## Y5AsSe5 in No. 12
r²SCAN+rVV10 results
CIE L*: 45
CIE 1976 a* coordinate: -8
b* (CIELAB color): -13
colour coordinate C* (CIELAB): 16

## Ba2Pt3CuGa4 in No. 115
r²SCAN results
CIE L*: 82
CIE 1976 a* coordinate: -6
b* (CIELAB color): 10
colour coordinate C* (CIELAB): 11

## NbNi3Pd2 in No. 65
r²SCAN results
CIE L*: 84
CIE 1976 a* coordinate: -2
b* (CIELAB color): 0.00
colour coordinate C* (CIELAB): 2

## MoNiAu2 in No. 99
r²SCAN results
CIE L*: 82
CIE 1976 a* coordinate: 3
b* (CIELAB color): 3
colour coordinate C* (CIELAB): 4

## Pt3Ag7 in Amm2
r²SCAN results
CIE L*: 82
CIE 1976 a* coordinate: 0.00
b* (CIELAB color): 4
colour coordinate C* (CIELAB): 4

## Ni3RuB2 in No. 12
r²SCAN results
CIE L*: 77
CIE 1976 a* coordinate: 3
b* (CIELAB color): 8
colour coordinate C* (CIELAB): 9

## ZrTi6Bi6 in No. 191
r²SCAN results
CIE L*: 76
CIE 1976 a* coordinate: 1
b* (CIELAB color): -1
colour coordinate C* (CIELAB): 1

## CoPtS4 in C2/m
r²SCAN+rVV10 results
CIE L*: 72
CIE 1976 a* coordinate: 0.00
b* (CIELAB color): -6
colour coordinate C* (CIELAB): 6

## AgGaAl2 in No. 166
r²SCAN results
CIE L*: 91
CIE 1976 a* coordinate: -1
b* (CIELAB color): -1
colour coordinate C* (CIELAB): 2

## Ni2Cu5Ga in No. 55
r²SCAN results
CIE L*: 85
CIE 1976 a* coordinate: 0.00
b* (CIELAB color): 6
colour coordinate C* (CIELAB): 6

## BaGeP in No. 51
r²SCAN+rVV10 results
CIE L*: 62
CIE 1976 a* coordinate: -1
b* (CIELAB color): 5
colour coordinate C* (CIELAB): 6

## Sc2WRh9 in P4/mmm
r²SCAN results
CIE L*: 84
CIE 1976 a* coordinate: 0.00
b* (CIELAB color): 8
colour coordinate C* (CIELAB): 8

## IrCu6Zn10 in P-31m
r²SCAN results
CIE L*: 85
CIE 1976 a* coordinate: -1
b* (CIELAB color): 7
colour coordinate C* (CIELAB): 7

## MgIr2In4 in No. 166
r²SCAN results
CIE L*: 81
CIE 1976 a* coordinate: 2
b* (CIELAB color): 2
colour coordinate C* (CIELAB): 3

## Nb4GaC2 in No. 166
r²SCAN results
CIE L*: 80
CIE 1976 a* coordinate: -5
b* (CIELAB color): 6
colour coordinate C* (CIELAB): 7

## Ti2Pd8Zn in No. 12
r²SCAN results
CIE L*: 81
CIE 1976 a* coordinate: 1
b* (CIELAB color): -2
colour coordinate C* (CIELAB): 2

## NiRhO4 in No. 10
r²SCAN+U results
CIE L*: 71
CIE 1976 a* coordinate: 0.00
b* (CIELAB color): 18
colour coordinate C* (CIELAB): 18

## RhIr2B2 in No. 11
r²SCAN results
CIE L*: 76
CIE 1976 a* coordinate: 2
b* (CIELAB color): 1
colour coordinate C* (CIELAB): 2

## AcRePO in P4/nmm
r²SCAN results
CIE L*: 68
CIE 1976 a* coordinate: -23
b* (CIELAB color): 13
colour coordinate C* (CIELAB): 27

## NbVWMo in No. 216
r²SCAN results
CIE L*: 80
CIE 1976 a* coordinate: -1
b* (CIELAB color): 0.00
colour coordinate C* (CIELAB): 1

## Hf6IrSb2 in No. 189
r²SCAN results
CIE L*: 78
CIE 1976 a* coordinate: 1
b* (CIELAB color): 3
colour coordinate C* (CIELAB): 3

## VW in P21/m
r²SCAN results
CIE L*: 79
CIE 1976 a* coordinate: 0.00
b* (CIELAB color): 1
colour coordinate C* (CIELAB): 1

## ScRuIrSi2 in No. 119
r²SCAN results
CIE L*: 74
CIE 1976 a* coordinate: -2
b* (CIELAB color): 7
colour coordinate C* (CIELAB): 7

## Hf3Rh4Zn in No. 123
r²SCAN results
CIE L*: 67
CIE 1976 a* coordinate: 2
b* (CIELAB color): -3
colour coordinate C* (CIELAB): 4